{"formula": "Ga2AlN3", "sg": "#186", "case": "neutral Li_{i}, supercell size: 48 atoms, reference: pure elements", "xc": "MACE-MPA-0 (machine-learned potential)", "formation enthalpy [eV]": 0.7}
{"formula": "AgInS2", "sg": "#43", "case": "neutral In_{i}, referenced to the elemental phases, 32 atoms per supercell, biaxial ε_∥ = -1% in (110)", "xc": "PET-MAD-S 1.6 (machine-learned potential)", "formation enthalpy [eV]": 1.8}
{"formula": "hexagonal Y2O3", "sg": "#164", "case": "neutral H_{i}, in the oxygen-rich limit, using a cell of 30 atoms", "xc": "SevenNet-l3i5 (machine-learned potential)", "formation enthalpy [eV]": 1.4}
{"formula": "WMoO4", "sg": "P-6m2", "case": "neutral W vacancy, 24-atom cell, from the pure elements", "xc": "LDA", "remark": "doubtful: it includes the strain energy of another functional's geometry", "formation enthalpy [eV]": 5.9}
{"formula": "C15 TiCo2", "sg": "#227", "case": "neutral Ti_{Co}, in the cobalt-rich limit, using a cell of 24 atoms", "xc": "PBE", "remark": "doubtful: it includes the strain energy of another functional's geometry", "formation enthalpy [eV]": 1.5}
{"formula": "Ti4Si3Ge", "sg": "Fmmm", "case": "neutral Si vacancy (next to 2 Ge, 2 Si and 8 Ti), 32-atom cell, from the pure elements", "xc": "r²SCAN", "formation enthalpy [eV]": 1.9}
{"formula": "PbGe3", "sg": "#115", "case": "neutral V_{Ge} (next to 2 Ge and 2 Pb), in the germanium-rich limit, using a cell of 32 atoms", "xc": "PBE", "formation enthalpy [eV]": 0.8}
{"formula": "RhPd2", "sg": "P-3m1", "case": "neutral Rh-on-Pd antisite, 27-atom cell, Pd-rich", "xc": "PBE", "formation enthalpy [eV]": -0.1}
{"formula": "β-Ge3N4", "sg": "P63/m", "case": "neutral N vacancy (site 1 of 2), 28-atom cell, N-rich", "xc": "PBEsol", "remark": "doubtful", "formation enthalpy [eV]": 2.6}
{"formula": "ordered In0.5Al0.5N", "sg": "#156", "case": "neutral V_{N} (next to 3 Al and 1 In), supercell size: 36 atoms, reference: pure elements", "xc": "PBE", "remark": "doubtful: it includes the strain energy of another functional's geometry", "formation enthalpy [eV]": 4.1}
{"formula": "CaMgNi4", "sg": "#216", "case": "neutral B_{i}, supercell size: 24 atoms, reference: pure elements", "xc": "PBEsol", "formation enthalpy [eV]": 0.9}
{"formula": "GeSi4C", "sg": "P3m1", "case": "neutral Si vacancy (site 2 of 4), 24-atom cell, from the pure elements", "xc": "MACE-MPA-0 (machine-learned potential)", "formation enthalpy [eV]": 2.1}